DFT results

Crystal  Symmetry  System  Functional  Remark  Result
antipolar o-Hf0.5Zr0.5O2 (Pbca) with 6.25% of cation sites occupied by Mg and 6.25% by W  -  stress-free, one quasi-random Hf14Zr14Mg2W2O64 cell  HSE06 on r2SCAN+rVV10 geometries  not checked against measurements  energy relative to the polar Pca21 phase -2.8 meV per formula unit
reaction AlH3(N(CH3)3)* → AlH3* + N(CH3)3* on Al-terminated Al3Ta(110) precovered with 7.2 Br per nm²  -  1.4 nm² cell  rev-vdW-DF2  this method missed its lab check on clean surfaces' barriers; the layer has a lower arrangement that the search missed; the surface itself rearranges; may include a further rebuilding of the surface; the saddle is mainly another motion than the bond's breaking  energy of the transition state relative to the gas-phase reactant -0.42 eV
amorphous In-Zn oxide (In:Zn = 5:1)  -  O atom (bonded to 4 In; 3.49 Å from the defect) at an O vacancy holding one H (charge +1; as H on metal; the missing O was bonded to 3 In and 1 Zn; nearest metals In at 2.1 Å, In at 2.2 Å, In at 2.6 Å, Zn at 3.3 Å and In at 3.4 Å)  HSE06 on r2SCAN geometries  such values missed their lab check; a learned potential made the glass  quadrupole coupling C_Q of ¹⁷O 1.75 MHz
molybdenum disilicide  I4/mmm  diffusion of interstitial sulfur, in the fastest direction, within the (001) plane, under 1 bar of S2, as if the solution stayed dilute and no compound formed  r2SCAN + harmonic transition-state theory  not checked against measurements  log10 of the permeability in atoms/(m s) (100 °C) -77.3; log10 of the permeability in atoms/(m s) (400 °C) -35.2; log10 of the permeability in atoms/(m s) (800 °C) -15.6
atomic N coadsorbed with Cp on Ru(0001) (Cp preadsorbed at 1.9 per nm²)  -  1.59 nm² cell  RPBE//rev-vdW-DF2  the same calculation in rev-vdW-DF2 missed its lab check on clean surfaces  formation energy (against NH3(g) and H2(g)) 0.12 eV
corundum (alumina)  -  aluminum-site iridium, charge +2, spin 1, about C1 symmetry, nucleus: O with 3 Al at 1.88 to 2.04 Å and 1 Ir at 1.95 Å, 1.95 Å from the atom with the most spin  r2SCAN on HSE06 geometries  in a test radical the isotropic part was over 25% off the all-electron value  isotropic ¹⁷O hyperfine coupling a -7.16 MHz; axial ¹⁷O hyperfine coupling b (A∥ = a + 2b) -7.73 MHz
adlayer of MoCp on Si-terminated Mo5Si3(110)  -  1.01 nm² cell  RPBE//rev-vdW-DF2  not checked against measurements; a forced packing, past saturation  mean formation energy per adsorbate (5.0 per nm², against Mo(s), CH4(g) and H2(g)) 7.33 eV
splitting of SiH3CH3* into CH3* and SiH3* on the silicon-terminated (10-12) face of NbSi2 already carrying 16.9 adsorbed niobium atoms per square nanometer  -  1.53 nm² cell  optB88-vdW//rev-vdW-DF2  the same calculation in rev-vdW-DF2 missed its lab check on clean surfaces' barriers; the surface itself rearranges; the layer rearranges into a lower form than its reference; the layer is metastable; the clean surface was searched harder than the layer; only an estimate, as no saddle converged  energy of the transition state less that on the clean surface, both relative to the gas -2.21 eV
Re on Ta's site in amorphous Ta50Si20N30  -  mean over sites  RPBE on r2SCAN geometries  not checked against measurements; a learned potential made the glass  substitution energy (against bulk Re and bulk Ta) 1.23 eV
hexagonal gallium nitride  -  vacancy-zinc pair (V(Ga)–Zn(Ga)), net spin 0 μB at charge 0 and 1 μB at charge -1, in a metastable form at charge -1  r2SCAN  the same atoms are lower as another defect; this method missed its lab check  transition level above valence band (0/-1) 1.42 eV; transition level below conduction band (0/-1) 0.94 eV
interstitial N in the subsurface of Si-terminated tetragonal WSi2(112)  -  the most weakly bound atom of an adsorbed layer of 9.7 N atoms/nm² (8 per cell), with the others left on the surface, most stable site up to 2.15 Å deep  rev-vdW-DF2  the layer reconstructs the surface, and other reconstructions may be lower  height of N above the clean surface's top atoms -1.11 Å; distance from N to the nearest Si 1.80 Å; distance from N to the nearest W 2.16 Å; distance from N to the nearest other N of the layer 2.49 Å; Bader charge of N -1.88 e
aminated monoclinic-phase HfO2(001) surface with 3.8 nm⁻² bridging NH2 plus 3.8 nm⁻² bridging OH  -  band of the O-H stretch of hydrogen-bonded OH bonded to two Hf (3 modes per cell) at the reacting site before the step N-H* + HfCl4 → N-HfCl3* + HCl, 1.1 nm² cell  rev-vdW-DF2  -  mean length of the stretching bonds 1.011 Å